Q: What does HSE06 give for N on P's site next to O on P's site in zinc-blende GaP [F-43m] (charge 0, spin 1/2, about Cs symmetry, nucleus: O with 3 Ga at 1.98 to 2.00 Å, part of the defect, 3.08 Å from the atom with the most spin)?
A: The smallest-magnitude principal value of the ¹⁷O hyperfine tensor is -85.6 MHz, the ¹⁷O A-tensor eigenvalue of intermediate magnitude is -85.8 MHz, the ¹⁷O principal hyperfine coupling constant (largest in magnitude) is -103 MHz and the core contribution to the ¹⁷O Fermi contact term is 2.80 MHz.